Computed values

## the transition state of the gas-phase oxidative addition Ru(C2H5)Cp(CO) + CH4 → RuH(C2H5)(CH3)Cp(CO), singlet path, step 2 of 2
ωB97X-D3(BJ) results
C-H distance (bond that the reaction breaks): 1.59 Å
C-H Mayer bond order (bond that the reaction breaks): 0.27
Ru-C distance (bond that the reaction forms): 2.19 Å
Ru-C Mayer bond order (bond that the reaction forms): 0.72
Ru-H distance (bond that the reaction forms): 1.57 Å
Ru-H Mayer bond order (bond that the reaction forms): 0.64

## gaseous CH2F2⁺, doublet, cation of: difluoromethane
ωB97X-D3(BJ) results
C-H distance (center to ligand): 1.173 Å
C-F distance (center to ligand): 1.277 Å
F-C-F angle: 116 degrees
F-C-H angle: 112 degrees
H-C-H angle: 88 degrees